Calculated properties

Calculations on Be2HgZn3Te6 in P3m1 with r²SCAN yield a volume of 28 Å³ per atom.